DFT results

compound & space group & system & functional & result \\
\hline
VWC2 & No. 166 & fixed TaWC2 cell & PBE & density of states within about 0.2 eV of the Fermi level 0.615 states/eV per atom; mean Fermi velocity 4.953 10⁵ m/s \\
ordered CoGe0.4Si0.6 & No. 123 & under biaxial strain of +0.75% in the (001) plane & PBEsol & density of states within about 0.2 eV of the Fermi level 0.671 states/eV per atom; spin polarisation near the Fermi level -28.74 %; largest spin moment on one atom 0.550 μB; energy relative to the unstrained cell 1.008 meV/atom; mean in-plane stress, positive in tension 1.537 GPa \\
ZrNbSi4 & No. 38 & - & BLYP & density of states within about 0.2 eV of the Fermi level 0.441 states/eV per atom \\
CoIr2 & P-3m1 & - & revPBE & density of states within about 0.2 eV of the Fermi level 1.054 states/eV per atom; mean Fermi velocity 4.660 10⁵ m/s; spin polarisation near the Fermi level -16.32 %; largest spin moment on one atom 1.503 μB \\